First-principles data

| Compound | Symmetry | System | Theory | Remark | Result |
|---|---|---|---|---|---|
| trigonal Cu2Al7 | P-31m | on the lattice of Ag2Al7 | r2SCAN | doubtful | density of electronic states g(E) within roughly 0.2 eV on either side of the Fermi level 0.340 states/eV per atom |
| trigonal TiZr2MoN4 | P3m1 | - | PBEsol | - | density of electronic states g(E) within roughly 0.2 eV on either side of the Fermi level 0.659 states/eV per atom; spin polarization around the Fermi energy 1.64 %; polycrystalline shear modulus in the Voigt-Reuss-Hill approximation 141.7 GPa; Hill Young's modulus EH 361.9 GPa; C11 430.0 GPa; C12 158.3 GPa |
| rhombohedral Sc3N2 | R-3m | - | PBEsol+SOC | - | density of electronic states g(E) within roughly 0.2 eV on either side of the Fermi level 0.601 states/eV per atom |
| orthorhombic InGaAs2 | Pmm2 | - | HSE06 | - | density of electronic states g(E) within roughly 0.2 eV on either side of the Fermi level 0.310 states/eV per atom |
| cubic SrLaNi4 | F-43m | - | r2SCAN | - | density of electronic states g(E) within roughly 0.2 eV on either side of the Fermi level 0.781 states/eV per atom; Drude plasma energy ħω_p averaged over directions 3.095 eV; direction-averaged ρλ 14.01 10⁻¹⁶ Ω m² |
| MgSn2 | C2/m | on the lattice of InSn2 | LDA | - | density of electronic states g(E) within roughly 0.2 eV on either side of the Fermi level 0.516 states/eV per atom; average Fermi velocity 10.20 10⁵ m/s |
| TaPd2Al | P4/mmm | +2% biaxial strain in the (001) plane | HISS+SOC | - | density of electronic states g(E) within roughly 0.2 eV on either side of the Fermi level 0.471 states/eV per atom; average Fermi velocity 6.461 10⁵ m/s; E_strain 6.283 meV/atom; mean in-plane normal stress in the tension-positive convention 4.202 GPa |
| NbAu2 | P6/mmm | - | HSE06 | - | density of electronic states g(E) within roughly 0.2 eV on either side of the Fermi level 0.220 states/eV per atom; average Fermi velocity 7.538 10⁵ m/s |
| tetragonal CoIn2 | P4/mmm | - | HSE06 | - | density of electronic states g(E) within roughly 0.2 eV on either side of the Fermi level 0.427 states/eV per atom; average Fermi velocity 7.978 10⁵ m/s; polycrystalline shear modulus in the Voigt-Reuss-Hill approximation 49.70 GPa; Hill Young's modulus EH 128.4 GPa; C11 184.7 GPa; C12 43.01 GPa |
| AgRhCuSi | F-43m | - | PBEsol | - | density of electronic states g(E) within roughly 0.2 eV on either side of the Fermi level 0.461 states/eV per atom; average Fermi velocity 7.143 10⁵ m/s; polycrystalline shear modulus in the Voigt-Reuss-Hill approximation 27.76 GPa; Hill Young's modulus EH 79.41 GPa; C11 197.0 GPa; C12 186.3 GPa |
| hexagonal Ti2AgZnGa2 | P-6m2 | at 12 GPa | PBEsol | - | density of electronic states g(E) within roughly 0.2 eV on either side of the Fermi level 0.619 states/eV per atom |
| trigonal HfTi2S5Se | P3m1 | - | r2SCAN+D3(BJ) | - | density of electronic states g(E) within roughly 0.2 eV on either side of the Fermi level 0.100 states/eV per atom |
| rhombohedral NbMo4 | R-3m | - | r2SCAN | - | density of electronic states g(E) within roughly 0.2 eV on either side of the Fermi level 0.467 states/eV per atom |
| orthorhombic ZrTa5 | Cmmm | - | LDA | - | density of electronic states g(E) within roughly 0.2 eV on either side of the Fermi level 1.460 states/eV per atom |
| Ni6SiAs | P4/mmm | on the lattice of Ni6SiSb | TM | doubtful: the average over energy may be far from the value at the Fermi level itself, and can even change the other way | density of electronic states g(E) within roughly 0.2 eV on either side of the Fermi level 0.682 states/eV per atom |
| tetragonal CoPtCu | P4/nmm | - | PBEsol+SOC | - | density of electronic states g(E) within roughly 0.2 eV on either side of the Fermi level 0.790 states/eV per atom; max. atomic spin moment ms 1.789 Bohr magnetons; magnitude of the largest atomic orbital magnetic moment 0.066 Bohr magnetons |